Formula; Method; Remark; Result
the reaction SiCl3I* → SiCl2I* + Cl* on Si-terminated IrSi(011) (axes b < a < c); rev-vdW-DF2; further bonds break past the saddle; "TS Si···Cl distance (bond cleavage) 2.19 Å; abs(ν_imag) at the TS, rigid slab 106 1/cm; q_Bader(ads) at the TS -0.14 e; ZPE correction to the forward barrier -0.02 eV"
the reaction SiCl3I* → SiCl2I* + Cl* on Ni/Si-terminated NiSi(111); rev-vdW-DF2; -; "TS Si···Cl distance (bond cleavage) 2.47 Å; abs(ν_imag) at the TS, rigid slab 149 1/cm; q_Bader(ads) at the TS -0.53 e; ZPE correction to the forward barrier -0.05 eV"
the reaction SiCl4* → SiCl3* + Cl* on Si-terminated Mo3Si(110); rev-vdW-DF2; DFT didn't follow the whole path; "TS Si···Cl distance (bond cleavage) 2.14 Å; abs(ν_imag) at the TS, rigid slab 99 1/cm; q_Bader(ads) at the TS -0.25 e; ZPE correction to the forward barrier -0.02 eV"
the reaction SiCl3CH3* → SiCl2CH3* + Cl* on Si-terminated hexagonal MoSi2(10-11); rev-vdW-DF2; -; "TS Si···Cl distance (bond cleavage) 2.28 Å; abs(ν_imag) at the TS, rigid slab 121 1/cm; q_Bader(ads) at the TS -0.28 e; ZPE correction to the forward barrier -0.01 eV"
elementary step SiCl2CH2CHCH2* → SiClCH2CHCH2* + Cl* on the Si-terminated (011) surface of PtSi (axes b < a < c); rev-vdW-DF2; -; "TS Si···Cl distance (bond cleavage) 2.99 Å; abs(ν_imag) at the TS, rigid slab 72 1/cm; q_Bader(ads) at the TS -1.25 e; ZPE correction to the forward barrier -0.02 eV"
the reaction SiClN(CH3)2* → SiN(CH3)2* + Cl* on Si-terminated C54-TiSi2(111); rev-vdW-DF2; -; "TS Si···Cl distance (bond cleavage) 2.82 Å; abs(ν_imag) at the TS, rigid slab 75 1/cm; q_Bader(ads) at the TS -0.48 e; ZPE correction to the forward barrier -0.03 eV"
the reaction SiClF* → SiF* + Cl* on Co/Si-terminated CoSi(100); rev-vdW-DF2; the saddle has no imaginary mode on a rigid slab; "TS Si···Cl distance (bond cleavage) 2.98 Å; q_Bader(ads) at the TS -0.26 e; ZPE correction to the forward barrier -0.02 eV"
SiH3Cl(ads) → SiH3(ads) + Cl(ads) on the Mo(111) surface; rev-vdW-DF2; it probably has a faster way to split; "TS Si···Cl distance (bond cleavage) 2.49 Å; abs(ν_imag) at the TS, rigid slab 112 1/cm; q_Bader(ads) at the TS -0.90 e; ZPE correction to the forward barrier -0.01 eV"
the reaction SiH3Cl* → SiH3* + Cl* on Cu(111); rev-vdW-DF2; -; "TS Si···Cl distance (bond cleavage) 2.71 Å; abs(ν_imag) at the TS, rigid slab 199 1/cm; q_Bader(ads) at the TS -0.35 e; ZPE correction to the forward barrier -0.01 eV"
the reaction cyclo[C(CH2CH3)(SiCl)CHCHCHCH]* → cyclo[C(CH2CH3)(Si)CHCHCHCH]* + Cl* on Ru/Si-terminated CsCl-type RuSi(110); rev-vdW-DF2; -; "TS Si···Cl distance (bond cleavage) 2.87 Å; abs(ν_imag) at the TS, rigid slab 72 1/cm; q_Bader(ads) at the TS -0.42 e; ZPE correction to the forward barrier -0.03 eV"